Simulation summary

compound; case; method; remark; result
Si(100)-(2×1), with one Cl on each dimer atom; "etch step (*Ge)SiCl3 + Cl(g) → *Ge• + SiCl4(g) (Cl• breaking the last Si-Ge back bond, from the Si side; once the site has reacted with 2 Cl2; Ge in place of three of the site's Si neighbours), 1.18 nm² cell"; r²SCAN+rVV10; includes the strain of a crowded layer; "r(Si-Cl) at the TS, bond formed 3.01 Å; r(Si-Ge) at the TS, bond broken 2.76 Å; lower bound on ν‡, the imaginary frequency at the saddle point 269 cm-1"
pristine (0001) facet of β-phase Si3N4; "etch step *Si + *NH2 + HCl(g) → *Si-Cl + NH3(g) (HCl turning NH2 into NH3; once the site has reacted with 2 HCl), 1.50 nm² cell"; r²SCAN+rVV10; the surface is metastable, as it has a lower form; "Si-Cl distance at the transition state (a bond that the reaction forms) 2.33 Å; N-H distance at the transition state (a bond that the reaction forms) 2.15 Å; scissile Cl–H bond length in the transition structure 1.31 Å; N-Si distance at the transition state (a bond that the reaction breaks, shorter of two) 1.75 Å; N-Si distance at the transition state (a bond that the reaction breaks, longer of two) 2.70 Å; ν_imag(TS) (lower bound) 367 cm-1"
single-silanol-terminated (101) surface of α-cristobalite SiO2 with a hydroxyl density of 4.9 nm⁻²; etch step (*O)3SiBr + HCl(g) → (*O)2SiBrCl + *OH (HCl breaking the Si-O back bond), 1.63 nm² cell; r²SCAN+rVV10; -; "Si-Cl distance at the transition state (a bond that the reaction forms) 2.25 Å; O-H distance at the transition state (a bond that the reaction forms) 0.98 Å; scissile Cl–H bond length in the transition structure 2.12 Å; scissile Si–O bond length in the transition structure 1.90 Å"
Cl-terminated Si0.5Ge0.5(100)-(2×1) with one Cl per dimer atom; etch step (*Ge)2(*GeCl)SiCl + HCl(g) → (*Ge)(*GeCl)SiCl2 + *GeH (HCl breaking the Si-Ge back bond), at the Si that starts bonded to Cl at 2.04, Ge at 2.38, Ge at 2.39 and Ge at 2.46 Å, whose 2.38 Å bond breaks, 1.22 nm² cell; r²SCAN+rVV10; one random arrangement of the alloy; "Si-Cl distance at the transition state (a bond that the reaction forms) 2.81 Å; Ge-H distance at the transition state (a bond that the reaction forms) 1.75 Å; scissile Cl–H bond length in the transition structure 1.86 Å; scissile Si–Ge bond length in the transition structure 2.79 Å; ν_imag(TS) (lower bound) 466 cm-1"
bare Ru(0001); reaction SiMe2Cl2 → SiC2H6* + Cl* + Cl* (SiMe2Cl2 = dichlorodimethylsilane), 1.01 nm² cell; r²SCAN+rVV10; -; "dTS(Si–Cl) of the bond cleaved in the reaction 2.19 Å; lower bound on the magnitude of the imaginary vibrational frequency at the transition state 174 cm-1"
TiN(100) (clean surface); reaction SiMe3Cl → SiMe3* + Cl* (SiMe3Cl = chlorotrimethylsilane), 1.16 nm² cell; r²SCAN+rVV10; its electronic state is in doubt; "dTS(Si–Cl) of the bond cleaved in the reaction 2.42 Å; lower bound on the magnitude of the imaginary vibrational frequency at the transition state 164 cm-1; ΔZPE‡ relative to the separated reactants -0.03 eV"